Calculations on the (110) Ti$_2$HfCN$_2$ surface [I4/mmm] (film 8.9 angstroms in thickness) with PBE yield a mean distance to the nearest neighbour of 2.088 Å, a distance between the film's outermost nuclei of 6.837 Å and a shortest distance between two atoms of 1.976 Å.
Calculations on the (110) TiVSi$_4$ surface [F222] (film 4.0 angstroms in thickness) with PBEsol yield a mean distance to the nearest neighbour of 2.487 Å, a distance between the film's outermost nuclei of 2.338 Å and a shortest distance between two atoms of 2.436 Å.
Calculations on a (010) film of HfZrO$_4$ (thickness ≈ 10 Å, indices referred to the ordered cell, S substituted for the outermost O) with PBE yield a mean distance to the nearest neighbour of 2.182 Å, a height between the outermost atoms of 10.03 Å and a distance from a replaced site to the nearest atom of the rest of the film of 2.602 Å.
Calculations on the (111) fluorite-type PtSn$_2$ surface [Fm$\bar{3}$m] (film 3.8 angstroms in thickness) with PBE yield a mean distance to the nearest neighbour of 2.811 Å, a distance between the film's outermost nuclei of 1.747 Å and a shortest distance between two atoms of 2.811 Å.
With PBEsol, we obtain for the (010) GaAl$_3$N$_4$ surface [Cm] (film 6.3 angstroms in thickness) a mean distance to the nearest neighbour of 1.831 Å, a distance between the film's outermost nuclei of 4.776 Å and a shortest distance between two atoms of 1.789 Å.
With PBEsol, we obtain for the (0001) Y$_2$O$_3$ surface [R$\bar{3}$c] (film 7.5 angstroms in thickness) a mean distance to the nearest neighbour of 2.145 Å, a distance between the film's outermost nuclei of 5.743 Å and a shortest distance between two atoms of 2.060 Å.
With PBE, we obtain for the (0001) corundum-type Ti$_2$O$_3$ surface [R$\bar{3}$c] (film 4.7 angstroms in thickness) a mean distance to the nearest neighbour of 1.882 Å, a distance between the film's outermost nuclei of 2.763 Å and a shortest distance between two atoms of 1.845 Å.
Calculations on the (100) BaPtSi$_3$ surface [I4mm] (film 4.4 angstroms in thickness) with PBEsol yield a mean distance to the nearest neighbour of 2.601 Å, a distance between the film's outermost nuclei of 3.053 Å and a shortest distance between two atoms of 2.391 Å.